Formula; Space group; Method; Formation energy [eV/atom]
Rh5As2; No. 185; r2SCAN+rVV10; -0.3
Fe5ZrO8; No. 160; HSE06; -2.0